DFT results

Calculations on In3GaN4 (Pm) (+1% biaxial strain in the (010) plane) with PET-MAD-S 1.6+D3(BJ) (machine-learned potential) yield a mean atomic volume of 14.5 A^3/atom.